TiTaSi<sub>2</sub>, (100) slab, approximately 7 Å thick, indexed in the ordered unit cell, with Nb on the outermost Ti sites; DFT (PBE); work function φ: 4.09 eV
monoclinic MnRhS<sub>4</sub> in P2<sub>1</sub>/c, (010)-oriented surface, t<sub>film</sub> = 8.2 Å; vdW-DF-C09; work function φ: 4.80 eV